Within DFT (r2SCAN), KPo2 (Fd-3m) is found to have a total magnetic moment per atom of 0.00 μB/atom. Within r2SCAN+D3, BrCdF (Pnma, orthorhombic) is found to have a total magnetic moment per atom of 0.00 μB/atom. Br<sub>3</sub>GeLi (Pna2<sub>1</sub>, orthorhombic) was studied in r2SCAN+rVV10, where its total magnetic moment per atom equals 0.00 μB/atom. Pd<sub>2</sub>Sn (P6<sub>3</sub>/mmc, hexagonal) was studied in DFT-PBE, where its total magnetic moment per atom equals 0.00 μB/atom. PdPtSe2 (Pmmm) was studied in DFT (r2SCAN), where its total magnetic moment per atom equals 0.00 μB/atom. AlSi7O5N7 (P1) was studied in DFT (r2SCAN), where its total magnetic moment per atom equals 0.00 μB/atom. S<sub>2</sub>SeZr<sub>2</sub> (Cc, monoclinic) was studied in DFT (r2SCAN), where its total magnetic moment per atom equals 0.00 μB/atom. Within DFT (r2SCAN), Ca<sub>3</sub>LiO<sub>6</sub>Sb (R-3c, rhombohedral) is found to have a total magnetic moment per atom of 0.00 μB/atom. B<sub>4</sub>Ir<sub>5</sub>Tm<sub>2</sub> (Fmmm, orthorhombic) was studied in DFT (r2SCAN) (remark: 4f moments left out), where its total magnetic moment per atom equals 0.00 μB/atom. Within rev-vdW-DF2, CdClF (R-3m, rhombohedral) is found to have a total magnetic moment per atom of 0.00 μB/atom. AsCl<sub>6</sub>Cs (P1, triclinic) was studied in r2SCAN+rVV10, where its total magnetic moment per atom equals 0.00 μB/atom. potassium methanoate (KHCO<sub>2</sub>) (Cmcm, orthorhombic) was studied in DFT (r2SCAN), where its total magnetic moment per atom equals 0.00 μB/atom. Within r2SCAN+rVV10, Br<sub>2</sub>Se<sub>2</sub>Sn<sub>3</sub> (R-3m, rhombohedral) is found to have a total magnetic moment per atom of 0.00 μB/atom. La2Ni2I (P63/mmc) was studied in r2SCAN+rVV10, where its total magnetic moment per atom equals 0.00 μB/atom. Within DFT (r2SCAN), MoTa<sub>2</sub>Tc (Fm-3m, cubic) is found to have a total magnetic moment per atom of 0.00 μB/atom. IrBe2Zn (Fm-3m) was studied in DFT (r2SCAN), where its total magnetic moment per atom equals 0.00 μB/atom.